Computed values

Hf₂TiSnTe₆S₂ (P2/m, No. 10) by TM => density of states N(E) averaged over approximately E_F ± 0.4 eV 0.346 states/eV per atom
C₁₈H₁₂AuS₁₂ (P1̄, No. 2) by LDA => density of states N(E) averaged over approximately E_F ± 0.4 eV 0.120 states/eV per atom
Pb2CdSnS4 (P4/mmm) by GGA-PBEsol => density of states N(E) averaged over approximately E_F ± 0.4 eV 0.065 states/eV per atom, configurational energy (P4mm ordering taken as zero) 11.99 meV per atom
HfCoGe (Pnma, No. 62), under biaxial strain of +4.5% in the (010) plane by GGA-PBEsol => density of states N(E) averaged over approximately E_F ± 0.4 eV 0.757 states/eV per atom, strain-induced change in total energy 43.86 meV per atom, ⟨σ_∥⟩ (tension positive) 9.730 GPa
CrSnS₂ (R3̄m, No. 166), up-up-down magnetic order by HSE => density of states N(E) averaged over approximately E_F ± 0.4 eV 0.184 states/eV per atom, spin polarization near E_F 11.15 %, maximum spin magnetic moment on a single atom 2.733 μ_B, magnetic energy difference ΔE vs. the FM-start calculation -1.944 meV per Cr atom
MgTa₅O₁₂ (C2, No. 5) by r2SCAN+D3(BJ)-ATM => density of states N(E) averaged over approximately E_F ± 0.4 eV 0.160 states/eV per atom
LaAu₂Sn (R3̄m, No. 166), using the UAu₂Sn cell parameters by BEEF-vdW => density of states N(E) averaged over approximately E_F ± 0.4 eV 0.383 states/eV per atom
La₄Bi₃Te (P2/c, No. 13), under biaxial strain of -1% in the (100) plane by r²SCAN => density of states N(E) averaged over approximately E_F ± 0.4 eV 0.348 states/eV per atom, strain-induced change in total energy 1.795 meV per atom, ⟨σ_∥⟩ (tension positive) -0.796 GPa
MnBPb (P21/m), spins up-down-up-down by LDA => density of states N(E) averaged over approximately E_F ± 0.4 eV 0.683 states/eV per atom, maximum spin magnetic moment on a single atom 2.210 μ_B, ΔE vs. the calculation with initially parallel spins -41.29 meV per Mn atom
TaNbWMo (P-43m) by r²SCAN => density of states N(E) averaged over approximately E_F ± 0.4 eV 0.707 states/eV per atom, configurational energy (F4̄3m ordering taken as zero) -2.339 meV per atom
MgMnSn (P4/nmm, No. 129), AFM stacking of FM (110) layers by GGA-PBEsol => density of states N(E) averaged over approximately E_F ± 0.4 eV 0.776 states/eV per atom, maximum spin magnetic moment on a single atom 3.070 μ_B, energy relative to the FM-initialized state 86.69 meV per Mn atom
SnPt₃Te₈ (P3̄m1, No. 164), (0001) in-plane biaxial strain of +2%, no out-of-plane cell relaxation by HSE06+D3(BJ) => density of states N(E) averaged over approximately E_F ± 0.4 eV 0.284 states/eV per atom
CaIrCoSi₂ (F222, No. 22), ordered F222 structure by r²SCAN => density of states N(E) averaged over approximately E_F ± 0.4 eV 0.366 states/eV per atom, configurational energy (I4̄m2 ordering taken as zero) 0.653 meV per atom
Au₃Ag₄Cu₂In₃ (P3m1, No. 156) by HSE => density of states N(E) averaged over approximately E_F ± 0.4 eV 0.215 states/eV per atom
YHfZr₆Cu₄ (I4mm, No. 107) by r2SCAN-L => density of states N(E) averaged over approximately E_F ± 0.4 eV 0.720 states/eV per atom
Mo6Al7 (R-3m) by AM05 => density of states N(E) averaged over approximately E_F ± 0.4 eV 0.572 states/eV per atom
Co₆CdHg₂Si₃ (Cmmm, No. 65) by r²SCAN (remark: doubtful: a missing or small moment may come from starting with too little spin, or none) => density of states N(E) averaged over approximately E_F ± 0.4 eV 0.601 states/eV per atom
Pd₉SnPb₂ (P3̄m1, No. 164) by GGA-PBEsol => density of states N(E) averaged over approximately E_F ± 0.4 eV 0.456 states/eV per atom
Ti2Ru2CoCuAl2 (P-4m2), P-4m2 order with 100% unlike pairs by AM05 => density of states N(E) averaged over approximately E_F ± 0.4 eV 0.563 states/eV per atom
Ni2SiSe4 (Fd-3m) by MVS => density of states N(E) averaged over approximately E_F ± 0.4 eV 0.698 states/eV per atom
PdGe₂ (Cmce, No. 64), +4.5% axial strain in the [001] direction by r²SCAN => density of states N(E) averaged over approximately E_F ± 0.4 eV 0.353 states/eV per atom, strain-induced change in total energy 12.78 meV per atom, uniaxial tensile stress (negative in compression) 5.010 GPa
Ba3V2O7 (I4/mmm), no spin by r²SCAN => density of states N(E) averaged over approximately E_F ± 0.4 eV 0.361 states/eV per atom, energy relative to the ferromagnetically initialized configuration 147.9 meV per V atom
ordered Ba₂.₅Sr₁.₅CaZn (Imm2, No. 44) by MS-B86bl => density of states N(E) averaged over approximately E_F ± 0.4 eV 1.216 states/eV per atom
NbV₇B₈ (C2, No. 5), under biaxial strain of +3% in the (001) plane by optB86b-vdW => density of states N(E) averaged over approximately E_F ± 0.4 eV 0.399 states/eV per atom